Within DFT-r2SCAN, indium replacing zirconium (In_{Zr}) in zirconium disilicide (ZrSi2) (Cmcm) is found to have a Bader charge of In of 0.63 e, a magnetic moment of In of 0 μB, a relaxation volume of 8.5 Å³ and a shortest In-Si distance of 2.73 Å.
A surface In atom (bonded to 4 O, and to 2 F of the adsorbate; 1.0 Å below the adsorbate-free surface's top heavy atom) beside reacted WF6 (split into F5W (on In and O) and F (on In)) on In2O3(111) (bixbyite, clean surface) (surface coverage 0.56 nm⁻²) was studied in r²SCAN on r²SCAN+rVV10 geometries (remark: other products may be lower), where its Bader charge of In (ground state) equals 1.97 e and its Bader charge of In (with the core hole, counting its charge) equals 2.42 e.